Ru2SrO6 in P-31m, no. 162; r2SCAN; lowest optical phonon at the zone centre (negative if imaginary): 106.2 cm⁻¹
KCsTe in P42/mmc, no. 131; PBEsol+D3(BJ); lowest optical phonon at the zone centre (negative if imaginary): 38.63 cm⁻¹
MoW3S5Se3 in P3m1, no. 156, uniaxially strained by +1.6% along [11-20]; r²SCAN+D3(BJ); lowest optical phonon at the zone centre (negative if imaginary): 16.19 cm⁻¹
AlLaGe2 in P-3m1, no. 164; r2SCAN; calculated band gap: 0.00 eV
Pt5Au in P4/mmm, -1.2% biaxial strain in the (001) plane; PBEsol (remark: without LO-TO splitting); highest zone-center phonon: 188 cm-1
PtHfSr2O6 in C2/m, no. 12; HSE06; calculated band gap: 3.45 eV
CuAl2-type In2Ag, (110) plane strained biaxially by -1.5%; r2SCAN; density of states within about 0.2 eV of the Fermi level: 0.378 states/eV per atom; energy relative to the unstrained cell: 0.926 meV/atom; mean in-plane stress, positive in tension: -0.579 GPa
Ti2ZrHfSi4 in Pm, no. 6; PET-OMat-S (machine-learned potential) (remark: without LO-TO splitting); highest zone-center phonon: 413 cm-1
NiPdGe in P4/nmm, no. 129; SevenNet-0 (machine-learned potential); volume: 13.9 Å³/atom
InV2 in I4/mmm, no. 139; PET-OMat-S (machine-learned potential) (remark: without LO-TO splitting); highest zone-center phonon: 286 cm-1
CuPt-ordered In0.5Ga0.5P in R3m, no. 160; HSE06 (remark: doubtful: it includes the strain energy of another functional's geometry); formation energy: -0.38 eV/atom
ordered Hf0.5Ti0.5V2 in F-43m, no. 216; PET-OMat-S (machine-learned potential); volume: 15.6 Å³/atom
Zn2Pd3Ti in P4/mmm, no. 123; r²SCAN+D3(BJ); volume: 14.1 Å³/atom
HgSn2MgTe4 in P2/m, no. 10; PBEsol; lowest optical phonon at the zone centre (negative if imaginary): 29.36 cm⁻¹
ScGeO in P4/nmm; r²SCAN+rVV10; volume: 14.1 Å³/atom
Mn4Mg4Si3Ge in I4mm, no. 107, +1.5% uniaxial deformation along [110], cell otherwise fixed; HISS (remark: not the ground state); magnetic moment: 1.44 μB/atom
Zn2CdMg2Se5 in R3m, no. 160, (0001) plane strained biaxially by +0.5%; r2SCAN (remark: without LO-TO splitting); highest zone-center phonon: 321 cm-1
TaZr3C2N2 in Cmmm; r2SCAN; resistivity at 300 K: 19.3 μΩ cm
Sn5RhCa in P4/mmm, no. 123; OFR2; formation energy: -0.34 eV/atom
InIr2Mg in P4/mmm, no. 123; TPSS; volume: 15.9 Å³/atom
ordered HgBr1.5I0.5 in Cm, no. 8, at 1 GPa; HSE06+D3; volume: 33.2 Å³/atom
BaLi2Te2 in I4/mmm; LDA; volume: 26.6 Å³/atom
SnInZn in P4/nmm, no. 129; PBEsol; density of states within about 0.2 eV of the Fermi level: 0.398 states/eV per atom
LuCuS2 in R-3m, no. 166; LDA; calculated band gap: 1.10 eV